Simulation summary

r2SCAN meta-GGA gives Ge segregated to a substitutional site at the Σ5 (310)[001] STGB in fcc Cu (0 K tensile test normal to the grain boundary with no lateral cell relaxation, one Ge atom for every 0.20 nm² of boundary, 40-site bicrystal model measuring 3.6 Å in its narrowest direction with a boundary every 12 Å, original gauge length for strain taken as the clean bicrystal's length) a maximally elongated Cu–Cu bond length, 0% strain of 2.92 Å and a radius of the largest cavity at a strain of 0%, from its centre to the nearest nucleus of 2.0 Å.